Calculated properties

Q: What does DFT (PBEsol) give for neutral V_{Pt} in MgPt3 (#221) (32-atom cell, Pt-rich growth conditions)?
A: The defect formation energy is 2.0 eV.